Simulation summary

Formula  Symmetry  Functional  Remark  Semilocal-DFT surface bandgap [eV]
Cd₂CaP₂  P3̄m1, trigonal  a search for surface states (r2SCAN)  may differ on a face or cut of like energy  1.32